Crystal  Space group  Functional  Minimum optical phonon frequency ω_min at the Γ point (imaginary modes negative) [cm-1]
Hg₂SeTe  R3m  PBE+D3  13.68
InAlSb₂  P3m1  PET-OMAD-S (machine-learned potential)  39.67
Sr₂HfSnO₆  I4/m  SevenNet-0 (machine-learned potential)  -79.95
In₂GaSb₃  P3m1  MACE-MPA-0 (machine-learned potential)  22.77